First-principles data

MgScYO4 (Aem2), at 3 GPa by DFT-PBE → maximum distance from O to its first-shell neighbors 2.234 angstrom, volume strain εV -3.262 %